{"formula": "the aqueous reaction SiF3(OSiH3) + H2SO4 → SiF3(OS(O)2(OH)) + SiH3(OH)", "case": "undissociated molecules at 1 mol/L in pure water, no explicit solvent", "xc": "DLPNO-CCSD(T)/CBS//B3LYP-D4 plus ωB97M-V/SMD solvation", "remark": "checked against only a few measurements", "reaction free energy at 25 °C [kJ/mol]": 52.2}
{"formula": "p(2×2) asymmetric-dimer reconstruction of clean Ge(100)", "case": "O atom (bonded to Mo, and to Ge of the surface) of intact adsorbed MoO2Cl2, adsorbed at an areal density of 0.78/nm²", "xc": "PBEsol ΔSCF on r²SCAN+rVV10 geometries", "remark": "not checked against measurements; less sure, as electrons probably drifted into a level that the hole pulls down", "O 1s binding energy shift relative to O bonded to Mo in gas-phase MoO2Cl2 [eV]": -2.75}